{"formula": "Ru2YP2", "sg": "I4/mmm", "xc": "MS-PBEl", "cell volume per atom [Å^3/atom]": 15.5}
{"formula": "InAl2Rh", "sg": "I-4m2", "xc": "SCAN", "cell volume per atom [Å^3/atom]": 15.8}
{"formula": "MoNb5", "sg": "Cmmm", "xc": "OFR2", "electronic DOS in a window of about ±0.2 eV centered on the Fermi energy [states/eV per atom]": 1.256}
{"formula": "Ti2InC", "sg": "P63/mmc", "xc": "MACE-MPA-0 (machine-learned potential)", "remark": "without LO-TO splitting", "highest optical phonon frequency at Γ [cm^-1]": 521}
{"formula": "Sn2PbFe3", "sg": "P6/mmm", "xc": "HSE06 hybrid DFT", "remark": "not the ground state; doubtful", "formation energy [eV atom⁻¹]": 0.08}
{"formula": "NiCo4Sc5", "sg": "P4/mmm", "xc": "HISS", "net magnetic moment μ [μB per atom]": 0.17}
{"formula": "TiHf2GeC4", "sg": "P3m1", "xc": "SCAN+rVV10", "computed band-gap energy [eV]": 1.13}
{"formula": "Hf3P4", "sg": "R-3m", "xc": "DFT (PBEsol)", "remark": "doubtful", "electronic DOS in a window of about ±0.2 eV centered on the Fermi energy [states/eV per atom]": 0.454}